Simulation summary

## Al3CuNb3Si2 (P-62m)
r2SCAN results
bulk resistivity times mean free path along the axis where the product is largest: 20.4 ×10⁻¹⁶ Ω m²

## BaAu5In (R-3m)
r2SCAN results
bulk resistivity times mean free path along the axis where the product is largest: 45.6 ×10⁻¹⁶ Ω m²

## Ru3WV4 (Pmmm)
r2SCAN results
bulk resistivity times mean free path along the axis where the product is largest: 12.5 ×10⁻¹⁶ Ω m²
spin polarization P of the electric current: 15 %

## AlMoV14 (P4/mmm)
r2SCAN results
bulk resistivity times mean free path along the axis where the product is largest: 6.85 ×10⁻¹⁶ Ω m²

## GaPtTi2 (P4/mmm)
r2SCAN results
bulk resistivity times mean free path along the axis where the product is largest: 22.9 ×10⁻¹⁶ Ω m²

## HfNb5 (Cmmm)
r2SCAN results
bulk resistivity times mean free path along the axis where the product is largest: 7.42 ×10⁻¹⁶ Ω m²

## AuPt3Ba2Sb4 (P-4m2)
r2SCAN+rVV10 results
bulk resistivity times mean free path along the axis where the product is largest: 43.2 ×10⁻¹⁶ Ω m²

## Nb7B6C3 (Cmmm)
r2SCAN results
bulk resistivity times mean free path along the axis where the product is largest: 52.3 ×10⁻¹⁶ Ω m²